Zr3O3N2 (space group Cmcm) by r2SCAN+rVV10 with independent particles and HSE06's gap, where absorption reaches 1 per μm → E(α = 1 μm⁻¹) 4.53 eV